[hybrid DFT (HSE06)] beta-SiC, boron incorporated on the carbon sublattice (BC) (remark: further charges may be stable): (+/0) thermodynamic transition level above the valence band edge = 0.22 eV, (+/0) thermodynamic transition level below the conduction band edge = 2.01 eV, (0/-) thermodynamic transition level above the valence band edge = 0.72 eV, (0/-) thermodynamic transition level below the conduction band edge = 1.51 eV; vs experimental value: SiC (3C, F-43m): defect level above the valence band = 735 meV, or 0.735 eV (for B, acceptor, cubic site, photoluminescence), defect level above the valence band = 0.3 eV (for B, acceptor, shallow boron level)
[DFT (r2SCAN)] wurtzite BeO in P6₃mc, no. 186, oxygen–beryllium divacancy (VO–VBe) (remark: v_Be–v_O(-4) is lower with its parts further apart; v_Be–v_O(-4) may not be converged): (2-/4-) thermodynamic transition level above the valence band edge = 8.76 eV
[hybrid DFT (HSE06)] CsErZnSe₃ in Cmcm, no. 63, lithium incorporated on the zinc sublattice (LiZn) (remark: further charges may be stable; 4f levels left out): (+/-) thermodynamic transition level above the valence band edge = 0.19 eV, (+/-) thermodynamic transition level below the conduction band edge = 2.85 eV
[r2SCAN with HSE06 band edges] RbHSO4 in Pc, interstitial Li (remark: further charges may be stable): (+/0) thermodynamic transition level above the valence band edge = 4.37 eV, (+/0) thermodynamic transition level below the conduction band edge = 3.00 eV
[r2SCAN with HSE06 band edges] Ca₆GaN₅ in P6₃/mcm, no. 193, nitrogen-site vacancy (VN), 4d site at (1/3, 2/3, 0) (remark: further charges may be stable): (2+/+) thermodynamic transition level above the valence band edge = 1.22 eV, (2+/+) thermodynamic transition level below the conduction band edge = 0.41 eV, (+/0) thermodynamic transition level above the valence band edge = 1.60 eV, (+/0) thermodynamic transition level below the conduction band edge = 0.03 eV
[r2SCAN with HSE06 band edges] Sr₂InTaO₆ in I4/m, no. 87, magnesium incorporated on the indium sublattice (MgIn) (remark: further charges may be stable; The perfect crystal gains by a distortion that a defect or a carrier set off in another calculation, so it is probably unstable at 0 K, and these numbers are for the undistorted form): (0/-) thermodynamic transition level above the valence band edge = 1.01 eV, (0/-) thermodynamic transition level below the conduction band edge = 4.88 eV
[r2SCAN+rVV10 with HSE06 band edges] LiTlS in P4/nmm, no. 129, hydrogen interstitial (Hᵢ): (+/-) thermodynamic transition level above the valence band edge = 1.40 eV, (+/-) thermodynamic transition level below the conduction band edge = 0.11 eV
[hybrid DFT (HSE06)] ZnSn₂O₅ in Cmcm, no. 63, lithium incorporated on the zinc sublattice (LiZn): (+/-) thermodynamic transition level above the valence band edge = 0.92 eV, (+/-) thermodynamic transition level below the conduction band edge = 1.82 eV
[hybrid DFT (HSE06)] epsilon-Bi₂O₃ in Pccn, no. 56, interstitial oxygen (Oᵢ): (-/2-) thermodynamic transition level above the valence band edge = 1.32 eV, (-/2-) thermodynamic transition level below the conduction band edge = 1.95 eV
[hybrid DFT (HSE06)] CdZn4Se5 in I-4m2, Dy on Cd's site (remark: 4f levels left out): (+/0) thermodynamic transition level above the valence band edge = 2.09 eV, (+/0) thermodynamic transition level below the conduction band edge = 0.02 eV
[DFT (r2SCAN)] wurtzite GaN in P63mc, Zn on Ga's site: (0/-) thermodynamic transition level above the valence band edge = 0.20 eV; vs experimental value: GaN (P63mc): defect level above the valence band = 0.4 eV (for Zn, acceptor, Zn on Ga site)
[r2SCAN with HSE06 band edges] InAlO₃ in P6₃/mmc, no. 194, magnesium incorporated on the aluminum sublattice (MgAl) (remark: further charges may be stable): (0/-) thermodynamic transition level above the valence band edge = 1.41 eV, (0/-) thermodynamic transition level below the conduction band edge = 2.65 eV
[r2SCAN with HSE06 band edges] dolomite-type CaSn(BO₃)₂, beryllium incorporated on the boron sublattice (BeB): (0/-) thermodynamic transition level above the valence band edge = 1.95 eV, (0/-) thermodynamic transition level below the conduction band edge = 3.93 eV
[hybrid DFT (HSE06)] Ac₃Si₂S₈I in C2/c, no. 15, hydrogen interstitial (Hᵢ): (+/-) thermodynamic transition level above the valence band edge = 2.48 eV, (+/-) thermodynamic transition level below the conduction band edge = 1.53 eV
[hybrid DFT (HSE06)] orthorhombic CaGeO₃ perovskite, interstitial germanium (Geᵢ): (4+/2+) thermodynamic transition level above the valence band edge = 2.36 eV, (4+/2+) thermodynamic transition level below the conduction band edge = 1.53 eV
[DFT (r2SCAN)] bixbyite In₂O₃, zirconium-zinc pair (ZrIn–ZnIn): (2+/+) thermodynamic transition level above the valence band edge = -0.37 eV, (+/0) thermodynamic transition level above the valence band edge = 0.17 eV
[hybrid DFT (HSE06)] CaSc₂S₄ in Pnma, no. 62, cobalt incorporated on the scandium sublattice (CoSc), 4c lattice site at (0.09, 0.25, 0.9) in reduced coordinates: (+/0) thermodynamic transition level above the valence band edge = 0.09 eV, (+/0) thermodynamic transition level below the conduction band edge = 2.18 eV, (0/-) thermodynamic transition level above the valence band edge = 0.33 eV, (0/-) thermodynamic transition level below the conduction band edge = 1.94 eV
[PBE0] monoclinic HfO₂, lithium-lutetium pair (Liᵢ–Lu_Hf): (+/0) thermodynamic transition level above the valence band edge = 0.64 eV
[hybrid DFT (HSE06)] Mg₄Se₃S in Pmn2₁, no. 31, hydrogen interstitial (Hᵢ): (+/-) thermodynamic transition level above the valence band edge = 2.15 eV, (+/-) thermodynamic transition level below the conduction band edge = 1.71 eV
[DD-RSH-CAM] LaV₃O₉ in P2₁/m, no. 11, magnesium incorporated on the lanthanum sublattice (Mg_La): (+/-) thermodynamic transition level above the valence band edge = 2.15 eV, (+/-) thermodynamic transition level below the conduction band edge = 3.52 eV
[PBE0] InGaZnO₄ in P2/m, no. 10, tungsten incorporated on the indium sublattice (WIn), modeled as an ordered alloy (remark: W_In(+3) may not be converged): (3+/2+) thermodynamic transition level above the valence band edge = 2.41 eV
[r2SCAN with HSE06 band edges] Si2ON2 in Cmc21, interstitial Mo (remark: further charges may be stable): (-/3-) thermodynamic transition level above the valence band edge = 5.57 eV, (-/3-) thermodynamic transition level below the conduction band edge = 1.04 eV
[r2SCAN with HSE06 band edges] Y₆SeO₁₂ in R3̄, no. 148, yttrium-site vacancy (VY): (0/-) thermodynamic transition level above the valence band edge = 1.60 eV, (0/-) thermodynamic transition level below the conduction band edge = 2.31 eV, (2-/3-) thermodynamic transition level above the valence band edge = 2.11 eV, (2-/3-) thermodynamic transition level below the conduction band edge = 1.80 eV
[r2SCAN with HSE06 band edges] Sr₂(CN₂)Cl₂ in C2/m, no. 12, interstitial strontium (Srᵢ) (remark: further charges may be stable): (2+/0) thermodynamic transition level above the valence band edge = 3.93 eV, (2+/0) thermodynamic transition level below the conduction band edge = 1.54 eV
[hybrid DFT (HSE06)] Zn₄SeS₃ in R3m, no. 160, gadolinium incorporated on the zinc sublattice (GdZn), crystallographic site 3a located at 0, 0, 0.75 (remark: 4f levels left out): (+/0) thermodynamic transition level above the valence band edge = 2.69 eV, (+/0) thermodynamic transition level below the conduction band edge = 0.03 eV
[DD-RSH-CAM] CuGa₂AsSe₂ in I4̄m2, no. 119, silicon incorporated on the gallium sublattice (SiGa): (+/0) thermodynamic transition level above the valence band edge = 1.19 eV, (+/0) thermodynamic transition level below the conduction band edge = 0.00 eV
[hybrid DFT (HSE06)] BaMg₃TiN₄ in Cm, no. 8, magnesium-site vacancy (VMg), crystallographic site 2a located at 0.37, 0, 0.19 (remark: further charges may be stable): (4+/-) thermodynamic transition level above the valence band edge = 0.96 eV, (4+/-) thermodynamic transition level below the conduction band edge = 2.37 eV, (-/2-) thermodynamic transition level above the valence band edge = 1.27 eV, (-/2-) thermodynamic transition level below the conduction band edge = 2.06 eV
[DD-RSH-CAM] CdBeSe2 in Pna21, Se on Cd's site (remark: further charges may be stable): (2+/+) thermodynamic transition level above the valence band edge = 0.28 eV, (2+/+) thermodynamic transition level below the conduction band edge = 3.03 eV, (+/0) thermodynamic transition level above the valence band edge = 0.82 eV, (+/0) thermodynamic transition level below the conduction band edge = 2.49 eV, (0/2-) thermodynamic transition level above the valence band edge = 2.08 eV, (0/2-) thermodynamic transition level below the conduction band edge = 1.23 eV
[r2SCAN with HSE06 band edges] CdAl₄As₄Se in R3m, no. 160, selenium-on-arsenic antisite (SeAs), crystallographic site 3a located at 0, 0, 0.05: (+/0) thermodynamic transition level above the valence band edge = 2.19 eV, (+/0) thermodynamic transition level below the conduction band edge = 0.04 eV
[hybrid DFT (HSE06)] Au₂(Se₂O₅)(SeO₃)₂ in C2/c, no. 15, nitrogen incorporated on the oxygen sublattice (NO), at (0.1, 0.01, 0.5), Wyckoff 8f (remark: further charges may be stable): (3+/2+) thermodynamic transition level above the valence band edge = 0.53 eV, (3+/2+) thermodynamic transition level below the conduction band edge = 2.45 eV, (2+/0) thermodynamic transition level above the valence band edge = 0.85 eV, (2+/0) thermodynamic transition level below the conduction band edge = 2.13 eV, (0/-) thermodynamic transition level above the valence band edge = 2.35 eV, (0/-) thermodynamic transition level below the conduction band edge = 0.63 eV
[r2SCAN with HSE06 band edges] Na₂LuMoO₄(PO₄) in Ibca, no. 73, nitrogen incorporated on the oxygen sublattice (NO), at (0.04, 0.13, 0.77), Wyckoff 16f (remark: further charges may be stable): (0/-) thermodynamic transition level above the valence band edge = 2.59 eV, (0/-) thermodynamic transition level below the conduction band edge = 3.12 eV
[r2SCAN+rVV10 with HSE06 band edges] stannite Ag₂CdSnS₄, dysprosium incorporated on the cadmium sublattice (DyCd) (remark: 4f levels left out): (+/0) thermodynamic transition level above the valence band edge = 1.29 eV, (+/0) thermodynamic transition level below the conduction band edge = 0.02 eV